compound, space group, method, result
monoclinic Hf4ZrGa, "C2/m, no. 12", r²SCAN, Hf 5d partial density of states at the Fermi level per eV per Hf atom 0.83; Zr 4d partial density of states at the Fermi level per eV per Zr atom 1.01; Ga 4s partial density of states at the Fermi level per eV per Ga atom 0.040; Ga 4p partial density of states at the Fermi level per eV per Ga atom 0.19
monoclinic BaSr2Au2, "P21/m, no. 11", r²SCAN, Ba 5d partial density of states at the Fermi level per eV per Ba atom 0.83; Sr 4d partial density of states at the Fermi level per eV per Sr atom 0.68; Au 5d partial density of states at the Fermi level per eV per Au atom 0.029
cubic AgZr2S4, "Fd-3m, no. 227", r²SCAN, Ag 4d partial density of states at the Fermi level per eV per Ag atom 0.027; Zr 4d partial density of states at the Fermi level per eV per Zr atom 1.43; S 3p partial density of states at the Fermi level per eV per S atom 0.10
La2Au3Ga5, Ibam, r²SCAN, La 5d partial density of states at the Fermi level per eV per La atom 0.76; La 4f partial density of states at the Fermi level per eV per La atom 0.10; Au 5d partial density of states at the Fermi level per eV per Au atom 0.11; Ga 4s partial density of states at the Fermi level per eV per Ga atom 0.046; Ga 4p partial density of states at the Fermi level per eV per Ga atom 0.31
trigonal AcCrOsO6, "P312, no. 149", r2SCAN+U, Cr 3d partial density of states at the Fermi level per eV per Cr atom 0.059; Ac 6d partial density of states at the Fermi level per eV per Ac atom 0.012; Ac 5f partial density of states at the Fermi level per eV per Ac atom 0.006; Os 5d partial density of states at the Fermi level per eV per Os atom 0.30; O 2p partial density of states at the Fermi level per eV per O atom 0.052
tetragonal Rh4AuIn5, "P4/mmm, no. 123", r²SCAN, Rh 4d partial density of states at the Fermi level per eV per Rh atom 0.48; Au 5d partial density of states at the Fermi level per eV per Au atom 0.074; In 5s partial density of states at the Fermi level per eV per In atom 0.042; In 5p partial density of states at the Fermi level per eV per In atom 0.19
Na2PdH2, I4/mmm, r²SCAN, Pd 4d partial density of states at the Fermi level per eV per Pd atom 0.086; H 1s partial density of states at the Fermi level per eV per H atom 0.022
rhombohedral La2AgZn16, "R3m, no. 160", r²SCAN, La 5d partial density of states at the Fermi level per eV per La atom 0.90; La 4f partial density of states at the Fermi level per eV per La atom 0.10; Ag 4d partial density of states at the Fermi level per eV per Ag atom 0.038; Zn 3d partial density of states at the Fermi level per eV per Zn atom 0.006
monoclinic Ti2V4As3N3, "C2/c, no. 15", r²SCAN, Ti 3d partial density of states at the Fermi level per eV per Ti atom 0.55; V 3d partial density of states at the Fermi level per eV per V atom 0.76; As 4s partial density of states at the Fermi level per eV per As atom 0.013; As 4p partial density of states at the Fermi level per eV per As atom 0.18; N 2p partial density of states at the Fermi level per eV per N atom 0.052
rhombohedral SrIrInGa, "R3m, no. 160", r²SCAN, Sr 4d partial density of states at the Fermi level per eV per Sr atom 0.25; Ir 5d partial density of states at the Fermi level per eV per Ir atom 0.38; In 5s partial density of states at the Fermi level per eV per In atom 0.029; In 5p partial density of states at the Fermi level per eV per In atom 0.29; Ga 4s partial density of states at the Fermi level per eV per Ga atom 0.025; Ga 4p partial density of states at the Fermi level per eV per Ga atom 0.31
tetragonal LaMg4Si2, "P42/mnm, no. 136", r²SCAN, La 5d partial density of states at the Fermi level per eV per La atom 0.91; La 4f partial density of states at the Fermi level per eV per La atom 0.088; Si 3p partial density of states at the Fermi level per eV per Si atom 0.19
tetragonal NbFeRh14, "P4/mmm, no. 123", r²SCAN, Nb 4d partial density of states at the Fermi level per eV per Nb atom 0.43; Fe 3d partial density of states at the Fermi level per eV per Fe atom 0.52; Rh 4d partial density of states at the Fermi level per eV per Rh atom 1.10
orthorhombic Zn5Ge, "Cmmm, no. 65", r²SCAN, Zn 3d partial density of states at the Fermi level per eV per Zn atom 0.009; Ge 4s partial density of states at the Fermi level per eV per Ge atom 0.040; Ge 4p partial density of states at the Fermi level per eV per Ge atom 0.37
TaPd6In, P4/mmm, r²SCAN, Ta 5d partial density of states at the Fermi level per eV per Ta atom 0.17; Pd 4d partial density of states at the Fermi level per eV per Pd atom 0.049; In 5s partial density of states at the Fermi level per eV per In atom 0.022; In 5p partial density of states at the Fermi level per eV per In atom 0.27
hexagonal La2B3Br, "P-6m2, no. 187", r²SCAN, La 5d partial density of states at the Fermi level per eV per La atom 0.89; La 4f partial density of states at the Fermi level per eV per La atom 0.15; B 2p partial density of states at the Fermi level per eV per B atom 0.099; Br 4p partial density of states at the Fermi level per eV per Br atom 0.022
monoclinic Ca3MgAg3, "C2/m, no. 12", r²SCAN, Ca 3d partial density of states at the Fermi level per eV per Ca atom 0.50; Ag 4d partial density of states at the Fermi level per eV per Ag atom 0.025
orthorhombic Nb4P3, "Cmcm, no. 63", r²SCAN, Nb 4d partial density of states at the Fermi level per eV per Nb atom 0.65; P 3p partial density of states at the Fermi level per eV per P atom 0.088
orthorhombic V2PtN, "Cmcm, no. 63", r²SCAN, V 3d partial density of states at the Fermi level per eV per V atom 1.12; Pt 5d partial density of states at the Fermi level per eV per Pt atom 0.31; N 2p partial density of states at the Fermi level per eV per N atom 0.079
Ca2Y3Sn4, P21/c, r²SCAN, Ca 3d partial density of states at the Fermi level per eV per Ca atom 0.16; Y 4d partial density of states at the Fermi level per eV per Y atom 0.49; Sn 5s partial density of states at the Fermi level per eV per Sn atom 0.011; Sn 5p partial density of states at the Fermi level per eV per Sn atom 0.15
tetragonal SrMgPt2In, "I-4m2, no. 119", r²SCAN, Sr 4d partial density of states at the Fermi level per eV per Sr atom 0.34; Pt 5d partial density of states at the Fermi level per eV per Pt atom 0.23; In 5s partial density of states at the Fermi level per eV per In atom 0.087; In 5p partial density of states at the Fermi level per eV per In atom 0.57
rhombohedral Y8Ge3TeSe4, "R-3m, no. 166", r2SCAN+rVV10, Y 4d partial density of states at the Fermi level per eV per Y atom 0.35; Ge 4s partial density of states at the Fermi level per eV per Ge atom 0.001; Ge 4p partial density of states at the Fermi level per eV per Ge atom 0.094; Te 5s partial density of states at the Fermi level per eV per Te atom 0.002; Te 5p partial density of states at the Fermi level per eV per Te atom 0.055; Se 4p partial density of states at the Fermi level per eV per Se atom 0.049
tetragonal Pd4AuZn3, "P4/mmm, no. 123", r²SCAN, Pd 4d partial density of states at the Fermi level per eV per Pd atom 0.14; Au 5d partial density of states at the Fermi level per eV per Au atom 0.064; Zn 3d partial density of states at the Fermi level per eV per Zn atom 0.009
orthorhombic Mn6Co5Rh, "Immm, no. 71", r²SCAN, Mn 3d partial density of states at the Fermi level per eV per Mn atom 0.62; Co 3d partial density of states at the Fermi level per eV per Co atom 0.72; Rh 4d partial density of states at the Fermi level per eV per Rh atom 0.61
rhombohedral La8Sb4AsTe3, "R-3m, no. 166", r2SCAN+rVV10, Te 5s partial density of states at the Fermi level per eV per Te atom 0.003; Te 5p partial density of states at the Fermi level per eV per Te atom 0.062
tetragonal Ba2RhO4, "I41/acd, no. 142", r²SCAN, Ba 5d partial density of states at the Fermi level per eV per Ba atom 0.058; Rh 4d partial density of states at the Fermi level per eV per Rh atom 1.41; O 2p partial density of states at the Fermi level per eV per O atom 0.28
rhombohedral La2Mg3Al, "R-3m, no. 166", r²SCAN, La 5d partial density of states at the Fermi level per eV per La atom 1.06; La 4f partial density of states at the Fermi level per eV per La atom 0.11; Al 3p partial density of states at the Fermi level per eV per Al atom 0.48
orthorhombic LaPt2Al4, "Pnma, no. 62", r²SCAN, La 5d partial density of states at the Fermi level per eV per La atom 0.58; La 4f partial density of states at the Fermi level per eV per La atom 0.085; Pt 5d partial density of states at the Fermi level per eV per Pt atom 0.16; Al 3p partial density of states at the Fermi level per eV per Al atom 0.27
tetragonal Ba2CaAg3Bi4, "P-4m2, no. 115", r2SCAN+rVV10, Ba 5d partial density of states at the Fermi level per eV per Ba atom 0.11; Ca 3d partial density of states at the Fermi level per eV per Ca atom 0.027; Ag 4d partial density of states at the Fermi level per eV per Ag atom 0.030; Bi 6s partial density of states at the Fermi level per eV per Bi atom 0.018; Bi 6p partial density of states at the Fermi level per eV per Bi atom 0.20
tetragonal CeRhC2, "P43, no. 78", r²SCAN, Ce 5d partial density of states at the Fermi level per eV per Ce atom 0.060; Ce 4f partial density of states at the Fermi level per eV per Ce atom 0.85; Rh 4d partial density of states at the Fermi level per eV per Rh atom 0.056; C 2p partial density of states at the Fermi level per eV per C atom 0.015
tetragonal HfPtAu, "P4/nmm, no. 129", r²SCAN, Hf 5d partial density of states at the Fermi level per eV per Hf atom 0.41; Pt 5d partial density of states at the Fermi level per eV per Pt atom 0.11; Au 5d partial density of states at the Fermi level per eV per Au atom 0.030
orthorhombic LaY3B24, "Pmmm, no. 47", r²SCAN, La 5d partial density of states at the Fermi level per eV per La atom 0.24; La 4f partial density of states at the Fermi level per eV per La atom 0.18; Y 4d partial density of states at the Fermi level per eV per Y atom 0.42; B 2p partial density of states at the Fermi level per eV per B atom 0.062
SrCaRhGa, R3m, r2SCAN+rVV10, Sr 4d partial density of states at the Fermi level per eV per Sr atom 0.58; Ca 3d partial density of states at the Fermi level per eV per Ca atom 0.38; Rh 4d partial density of states at the Fermi level per eV per Rh atom 0.44; Ga 4s partial density of states at the Fermi level per eV per Ga atom 0.070; Ga 4p partial density of states at the Fermi level per eV per Ga atom 0.65